First-principles data

chalcopyrite CdSiAs2 was studied in r2SCAN, where its Hill shear modulus equals 34.79 GPa, its Hill Young's modulus E_H equals 89.28 GPa, its elastic constant C11 equals 105.1 GPa, its elastic constant C12 equals 49.52 GPa, its elastic constant C13 equals 54.94 GPa and its elastic constant C33 equals 89.02 GPa. Within PBE+U, the MgZnSSe(11-20) surface (space group P3m1, #156) (10.1 Å film) (remark: doubtful: it includes the strain energy of another functional's geometry) is found to have a surface formation energy of 0.4 J/m². Within PBE0@PBE, the Ge(001) surface (7.1 Å film, hydrogen-capped) is found to have an IP of 5.7 eV. Se (space group Pm-3m, #221) was studied in PBEsol, where its density of states within about 0.4 eV of the Fermi energy equals 0.503 states/eV per atom. Within PBE, a neutral vacancy on the Hf sublattice (VHf) in ordered Hf0.5Zr0.5O2 (space group Cmmm, #65) (24-atom cell, from the pure elements) is found to have an E_f of 17.0 eV. Neutral antisite Ge on the Si sublattice (GeSi) in SnGeSiN4 (space group P2_1/m, #11) (28-atom cell, from the pure elements) was studied in PBE, where its E_f equals 2.3 eV. Within PBE, the LaPd2Zn(10-10) surface (space group P6_3/mmc, #194) (11.4 Å film) is found to have a workfunction of 3.2 eV. Within PBE, Zn2GeSnN4 (space group Pc, #7) is found to have a ρ of 6.129 g/cm3, a mean nearest-neighbour distance of 1.968 Å, an a of 5.396 Å, a lattice constant b of 6.666 Å, a cell length c of 5.697 Å and a conventional unit cell angle β of 90.06 °. Pd3Pt3SiGe2 (space group Pm, #6) was studied in PBE (remark: doubtful: it includes the strain energy of another functional's geometry), where its mixing enthalpy with respect to P1 PdPtGe and P1 PdPtSi equals 2.678 meV/atom. BaSrAl4Ga4 (space group C2/m, #12) was studied in r2SCAN (remark: doubtful: it includes the strain energy of another functional's geometry), where its mixing enthalpy with respect to C2/m BaSrGa8 and C2/m BaSrAl8 equals -54.84 meV/atom. Within PBEsol, the (11-20) surface of MgBC (space group P-6m2) (5.7 Å film) is found to have a workfunction of 3.4 eV. Within PET-OMat-S (machine-learned potential), an Al dopant on a Hg site (AlHg) in LiAc4HgGe2 (space group R-3m, #166) (1 in 4) is found to have a substitutional energy of 0.4 eV. In substituting for Cd in Pb3CdTe4 (space group R-3m) (1 in 4) was studied in RPBE (remark: doubtful: it includes the strain energy of another functional's geometry), where its substitutional energy equals 0.2 eV. A sheet of ordered W0.5Mo0.5Te2 was studied in rSCAN, where its density of states within about 0.4 eV of the Fermi energy equals 0.199 states/eV per atom. Within PBEsol, the rutile GeO2(100) surface (space group P4_2/mnm, #136) (6.6 Å film) is found to have a mean nearest-neighbour distance of 1.857 Å, a film thickness (nucleus to nucleus) of 6.384 Å and a minimum nearest-neighbour distance of 1.833 Å. Within PBEsol, BaSeS (space group Cc, #9) is found to have a formation energy per atom of -1.4 eV per atom.